First-principles data

HSE06@PBE run on ordered Sn₀.₅Ge₀.₅O₂(001) (I4₁/a), thickness t = 8.2 Å finished: electron affinity = 6.6 eV
PBE0@PBE run on TlCl (Fm-3m), (001) surface, 16.3 Å film finished: electron affinity = 2.2 eV
PBE+D3(BJ) run on beta-GaSe, freestanding sheet, 1-layer-thick film finished: electron affinity = 3.8 eV [measured: GaSe (phase not stated): electron affinity = 3.35 eV]
PBEsol run on ordered Ga₀.₄Al₀.₆As₀.₈Sb₀.₂(112̄0) (R3m), thickness t = 4.1 Å finished: electron affinity = 3.8 eV
LDA run on HfS₄Sn (P2/m), freestanding sheet, 2L finished: electron affinity = 6.6 eV
PBE run on ordered Ge₀.₅Si₀.₅O₂(110) (I4₁md), thickness t = 6.5 Å finished: electron affinity = 5.5 eV
PBE+D3 run on β-Ge3N4 (P63/m), (0001) surface, 6.2 Å film finished: electron affinity = 5.2 eV
PBEsol run on SeTe(100) (C2), thickness t = 16.5 Å finished: electron affinity = 4.8 eV
revPBE+D3(BJ) run on CdTe(110), thickness t = 4.7 Å finished: electron affinity = 3.3 eV [measured: CdTe (F-43m): electron affinity = 4.4 eV (approximate value)]
r²SCAN run on O₆TeW(101̄0) (R3̄), thickness t = 4.4 Å finished: electron affinity = 7.6 eV
PBEsol run on GaN(112̄0), thickness t = 4.8 Å finished: electron affinity = 4.4 eV [measured: GaN (wurtzite, P63mc): electron affinity = 4.1 eV (298 K)]
HSE06@PBE run on CdMgO₃Zn(010) (Cm), thickness t = 8.3 Å finished: electron affinity = 4.1 eV
HSE06 run on SnSi2Ge3 (P3m1), (11-20) surface, 4.0 Å film, hydrogen-capped finished: electron affinity = 2.6 eV
r²SCAN+D3(BJ) run on 4H-Ge(101̄0), H-terminated 3.5 Å slab finished: electron affinity = 3.1 eV
vdW-DF2 run on Al₅GaSb₆(010) (Cm), thickness t = 6.6 Å finished: electron affinity = 4.5 eV
PBEsol run on ordered Ge₀.₈Si₀.₂(100) (C2/m), H-terminated 11.5 Å slab finished: electron affinity = 3.6 eV